formula & space group & case & functional & formation energy per atom [eV per atom] & observed \\
\hline
Al1 As1 Ga1 P1 & R3m, No. 160 & - & r2SCAN+rVV10 & -0.55 & - \\
Hg5Te4S & R3m & - & r2SCAN+rVV10 & -0.14 & - \\
Ca7 Nb1 O16 Zr4 & Cm, No. 8 & - & r2SCAN & -3.34 & - \\
orthorhombic perovskite GdGaO3 & - & - & r2SCAN+rVV10 & -3.02 & - \\
Ca4Bi2O9 & P-3c1 & - & r2SCAN & -2.25 & - \\
Y2WO6 & P2/c & - & r2SCAN & -3.32 & formation enthalpy -2929 kJ/mol, or -3.373 eV/atom \\
Ga1 Na1 P1 & C2/m, No. 12 & - & r2SCAN+rVV10 & -0.46 & - \\
Tl4PbTe3 & I4/mcm & - & r2SCAN+rVV10 & -0.39 & - \\
Co3 Pd1 & P6_3/mmc, No. 194 & - & r2SCAN & 0.02 & - \\
C5 Nb18 P1 Si6 & C2/m, No. 12 & without spin polarization & r2SCAN & -0.68 & - \\
Lu2 O2 S1 & P-3m1, No. 164 & - & HSE06 & -3.30 & - \\
SrMo2O4 & I41/amd & - & r2SCAN+U & -2.30 & - \\